First-principles data

1. ordered Cs0.5Rb0.5CdCl3 in No. 31, (101) facet: r2SCAN+rVV10 surface energy σ 0.40 J/m^2
2. ytterbium hafnium oxide (Yb2Hf3O8) in No. 2, (10-2) facet: r2SCAN surface energy σ 1.02 J/m^2
3. LiAgAlBS4 in No. 82, (100) facet: r2SCAN surface energy σ 0.55 J/m^2
4. InSiAsO6 in P312, (11-22) surface: r2SCAN surface energy σ 1.47 J/m^2
5. alpha-zirconium tungstate, (100) facet: r2SCAN (remark: perhaps lowered by a distortion) surface energy σ 0.60 J/m^2
6. full-Heusler Co2MnAl, (210) facet: r2SCAN surface energy σ 2.40 J/m^2
7. lanthanum copper oxytelluride (LaCuOTe) in No. 129, (101) facet: r2SCAN surface energy σ 0.65 J/m^2
8. tantalum cobalt aluminum antimonide (Ta2Co2AlSb) in No. 122, (213) facet, no spin: r2SCAN+rVV10 (remark: may be polar) surface energy σ 2.77 J/m^2
9. MgCdZnF6 in P42nm, (101) surface: r2SCAN surface energy σ 0.71 J/m^2
10. Cu2Cd3Ge2S8 in No. 81, (001) facet: r2SCAN surface energy σ 0.55 J/m^2
11. Eu2Pt2O7 in Fd-3m, (111) surface: r2SCAN surface energy σ 1.44 J/m^2
12. cesium gallium selenide (CsGaSe2) in No. 12, (10-1) facet: r2SCAN+rVV10 surface energy σ 0.25 J/m^2
13. Zr6CN3 in No. 146, (10-14) facet: r2SCAN surface energy σ 2.20 J/m^2
14. intermetallic Ta11Ru6Hg2 in No. 139, (001) facet: r2SCAN surface energy σ 0.45 J/m^2
15. samarium niobium oxide (SmNb3O9) in No. 33, (100) facet: r2SCAN surface energy σ 1.18 J/m^2
16. nickel platinum silicide (Ni2PtSi6) in No. 15, (100) facet, no spin: r2SCAN surface energy σ 0.98 J/m^2
17. La7ScTi8Sb8O48 in No. 149, (11-20) facet: r2SCAN (remark: perhaps lowered by a distortion) surface energy σ 2.07 J/m^2
18. CaLaCuGaO5 in No. 8, (010) facet: r2SCAN surface energy σ 1.55 J/m^2
19. La2Ti2Si2O11 in No. 14, (100) facet: r2SCAN surface energy σ 1.18 J/m^2
20. calcium hafnium oxide (Ca2HfO4) in No. 55, (111) facet: r2SCAN surface energy σ 1.20 J/m^2
21. copper gold oxide (CuAu2O4) in No. 88, (121) facet: r2SCAN+U+rVV10 (remark: may be polar) surface energy σ 1.67 J/m^2
22. HfZr2O6 in Pca21, (131) surface: r2SCAN (remark: may be polar) surface energy σ 1.56 J/m^2
23. TbGeSe3 in No. 14, (101) facet: r2SCAN+D4 surface energy σ 0.48 J/m^2
24. Ni3B4 in Immm, (150) surface, no spin: PBEsol surface energy σ 1.49 J/m^2
25. KZr2O2N in P-6m2, (0001) surface: r2SCAN surface energy σ 0.42 J/m^2
26. NaMg16Zn15HTe31 in No. 8, (111) facet: r2SCAN surface energy σ 0.31 J/m^2
27. intermetallic Ni3Ru2Al6 in No. 71, (112) facet, no spin: LDA surface energy σ 2.26 J/m^2
28. potassium tin selenide (K4SnSe4) in No. 114, (101) facet: r2SCAN+rVV10 surface energy σ 0.27 J/m^2
29. magnesium ferrite (MgFe2O4) in No. 13, (110) facet: r2SCAN (remark: may be polar) surface energy σ 1.44 J/m^2
30. Ge3Te5 in No. 164, (10-14) facet: r2SCAN surface energy σ 0.11 J/m^2
31. intermetallic TiMnCo in No. 63, (021) facet: r2SCAN surface energy σ 2.47 J/m^2
32. ordered Ni2Ge0.5Si0.5 in No. 11, (210) facet, no spin: r2SCAN surface energy σ 1.64 J/m^2